Q: What does HSE06 hybrid DFT give for Sc3AlGaN5 (space group Imm2, No. 44) (+1.5% biaxial strain in the (010) plane)?
A: The calculated direct gap Eg,dir is 2.194 eV.

Q: What does HSE06 hybrid DFT give for InAlSb2 (space group P3m1) (+2.4% biaxial strain in the (0001) plane)?
A: The calculated direct gap Eg,dir is 0.588 eV.

Task: estimate the HSE06@PBE result for GaAl2Sb3 (space group P3m1).
Answer: calculated direct gap Eg,dir 1.156 eV

Task: estimate the mBJ result for Pb2HfTiO6 (space group Fm-3m, No. 225) (+1.2% uniaxial strain along [110]).
Answer: calculated direct gap Eg,dir 3.212 eV

Task: estimate the DFT-LDA result for Bi4PO4Br (space group C2/m, No. 12).
Answer: calculated direct gap Eg,dir 0.231 eV

Task: estimate the PBEsol+D3(BJ) result for HAlSe2 (space group Pnma, No. 62).
Answer: calculated direct gap Eg,dir 2.048 eV

Q: What does HSE03 give for Ba2HfZrO6 (space group P4/mmm)?
A: The calculated direct gap Eg,dir is 4.809 eV.

Experimentally, unstrained MgSiO3 (enstatite, Pbca) has a band gap of 8.8 eV (300 K, normal-incidence specular reflectance).
Q: What does PBE0@PBE give for LiNbO3-type magnesium metasilicate (+2.4% biaxial strain in the (0001) plane)?
A: The calculated direct gap Eg,dir is 7.143 eV.